1. Ba₃BiO₆(001) in P2₁/c, No. 14: DFT-r2SCAN surface energy per unit area 0.28 J/m²
2. La₄Y₂O₉(201̄) in C2/m, No. 12: DFT-r2SCAN surface energy per unit area 0.75 J/m²
3. Ca₄CoN₄(121) in I4/m, No. 87: DFT-r2SCAN surface energy per unit area 0.52 J/m²
4. Rb4Ba6Ni5Ir5O30 in P-3m1, (01-11) surface: DFT-r2SCAN (remark: may be polar) surface energy per unit area 0.69 J/m²
5. Nb₃Ni(310) in Pm3̄n, No. 223, no spin: DFT-r2SCAN surface energy per unit area 2.61 J/m²
6. ZnGa₂S₄(111) in Fd3̄m, No. 227: DFT-PBEsol (remark: may be polar) surface energy per unit area 0.85 J/m²
7. Li₃Hf₂Cu₃(001) in P4/mmm, No. 123: DFT-r2SCAN surface energy per unit area 0.40 J/m²
8. BaTcO₃(210) in Pm3̄m, No. 221: DFT-r2SCAN surface energy per unit area 1.54 J/m²
9. Ti2Al2C3O in P-3m1, (01-13) surface: DFT-r2SCAN surface energy per unit area 1.56 J/m²
10. Na₂Mn₂GeO₅(010) in Pnma, No. 62: DFT-r2SCAN surface energy per unit area 0.58 J/m²
11. TiTaB₄(101̄2) in P6/mmm, No. 191: DFT-r2SCAN surface energy per unit area 2.45 J/m²
12. TiCrAs(101̄1) in P6̄2m, No. 189, no spin: DFT-PBEsol (remark: perhaps lowered by a distortion) surface energy per unit area 2.00 J/m²
13. CsCuGeS₄(001) in P4₂/mnm, No. 136: DFT-r2SCAN (remark: may be polar) surface energy per unit area 0.33 J/m²
14. t-ZrO₂(102): DFT-r2SCAN surface energy per unit area 1.46 J/m²; vs measured: ZrO2 (tetragonal, P42/nmc): mean surface energy 0.9 J/m² (nanostructure, surface enthalpy, nanocrystalline samples, area from XRD crystallite size, oxide melt solution calorimetry)
15. CuNiGeO4 in Imma, (103) surface: r2SCAN+U surface energy per unit area 1.32 J/m²
16. BaZrSe₃(001) in Pnma, No. 62: r2SCAN+rVV10 surface energy per unit area 0.63 J/m²